Calculated properties

With DFT (r2SCAN), we obtain for ordered Ta0.5Nb0.5Fe (Fm-3m, cubic) a Fermi-level density of states of 0.70 per eV per atom. Calculations on C6H6As2Cl4N2 (P-1, triclinic) with r2SCAN+rVV10 yield an As 4p orbital occupancy per atom of 2.0, a barycentre of the filled part of the As 4p band referenced to the valence band edge Ev of -3.98 eV, a N 2p orbital occupancy per atom of 3.8, a barycentre of the filled part of the N 2p band referenced to the valence band edge Ev of -4.42 eV, a Cl 3p orbital occupancy per atom of 5.3 and a barycentre of the filled part of the Cl 3p band referenced to the valence band edge Ev of -2.53 eV. Calculations on K3ScF6 (P2_1/c, monoclinic) with DFT (r2SCAN) yield a shortest Sc–F bond length of 2.02 angstrom and a shortest K–F bond length of 2.56 angstrom. With DFT (r2SCAN), we obtain for Ba5Ru2O9Cl2 (P6_3/mmc, hexagonal) an electric field gradient Vzz at Ru of -1.03 ×10²¹ V/m², an asymmetry parameter of the electric field gradient at Ru of 0.12, an unsigned quadrupole coupling constant (QCC) of Ru of 11.5 MHz, a Ru NQR frequency ν_NQR (highest line) of 3.43 MHz, an electric field gradient Vzz at Cl of -0.40 ×10²¹ V/m² and an asymmetry parameter of the electric field gradient at Cl of 0.02. Calculations on PbAs2O6 (P-31m, trigonal) with DFT (r2SCAN) yield an electric field gradient Vzz at O of -11.7 ×10²¹ V/m², an asymmetry parameter of the electric field gradient at O of 0.78, an unsigned quadrupole coupling constant (QCC) of O of 7.21 MHz and an O NQR frequency ν_NQR (highest line) of 1.98 MHz. Calculations on Ta3PdCu (I4mm, tetragonal) with DFT (r2SCAN) yield a L* (CIELAB colour) of 78, a CIE a* of 0.00, a CIELAB b* of 2 and a chroma C* of 2. With DFT (r2SCAN), we obtain for Ca3InSn3 (C2/m, monoclinic) a Fermi-level density of states of 0.40 per eV per atom. With GW (G0W0@r2SCAN), we obtain for BaAlH5 (Pna2_1, orthorhombic) a calculated Eg of 4.7 eV.